Cu₂GdO₄ (C2/c, no. 15) (at 300 K) was studied in r2SCAN, where its Λ_median of heat-carrying phonons equals 93 nm, its median v_g (heat carriers) equals 2.9 km/s and its τ_median of heat-conducting phonons equals 27 ps.

Ba₂La₂O₁₂W₂Zn (R3̄, no. 148) (at 300 K) was studied in r2SCAN, where its Λ_median of heat-carrying phonons equals 25 nm, its median v_g (heat carriers) equals 2.5 km/s and its τ_median of heat-conducting phonons equals 8.7 ps.

Within r²SCAN+rVV10, Ba₂Cd₂Sb₃ (C2/m, no. 12) (at 300 K) is found to have a Λ_median of heat-carrying phonons of 31 nm, a median v_g (heat carriers) of 1.7 km/s and a τ_median of heat-conducting phonons of 17 ps.

Within r2SCAN, Li₄N₂Sr (I4₁/amd, no. 141) (at 300 K) is found to have a Λ_median of heat-carrying phonons of 17 nm, a median v_g (heat carriers) of 3.3 km/s and a τ_median of heat-conducting phonons of 3.8 ps.

Bi₂BrNdO₄ (P4/mmm, no. 123) (at 300 K) was studied in r2SCAN, where its Λ_median of heat-carrying phonons equals 37 nm, its median v_g (heat carriers) equals 2.1 km/s and its τ_median of heat-conducting phonons equals 16 ps.

Within r2SCAN, CClLa₂N₃ (Cmmm, no. 65) (at 300 K) is found to have a Λ_median of heat-carrying phonons of 15 nm, a median v_g (heat carriers) of 2.4 km/s and a τ_median of heat-conducting phonons of 6.9 ps.

Within r2SCAN, Ca₂HfS₄ (Cmmm, no. 65) (at 300 K) is found to have a Λ_median of heat-carrying phonons of 23 nm, a median v_g (heat carriers) of 2.7 km/s and a τ_median of heat-conducting phonons of 10 ps.

FeB-type manganese monoboride (at 600 K) was studied in r2SCAN, where its Λ_median of heat-carrying phonons equals 56 nm, its median v_g (heat carriers) equals 4.7 km/s and its τ_median of heat-conducting phonons equals 11 ps.

Within r²SCAN+rVV10, CuIn₂PSe₂ (I4̄m2, no. 119) (at 300 K) is found to have a Λ_median of heat-carrying phonons of 300 nm, a median v_g (heat carriers) of 2.2 km/s and a τ_median of heat-conducting phonons of 140 ps.

rhombohedral boron nitride (at 300 K) was studied in r²SCAN+rVV10, where its Λ_median of heat-carrying phonons equals 94 nm, its median v_g (heat carriers) equals 11 km/s and its τ_median of heat-conducting phonons equals 7.1 ps.

Within r2SCAN, CaS₄Y₂ (Pnma, no. 62) (at 600 K) is found to have a Λ_median of heat-carrying phonons of 13 nm, a median v_g (heat carriers) of 2.8 km/s and a τ_median of heat-conducting phonons of 4.0 ps.

Ag₂Cr₂GeS₆ (C2/m, no. 12) (at 300 K) was studied in r2SCAN, where its Λ_median of heat-carrying phonons equals 19 nm, its median v_g (heat carriers) equals 2.9 km/s and its τ_median of heat-conducting phonons equals 6.0 ps.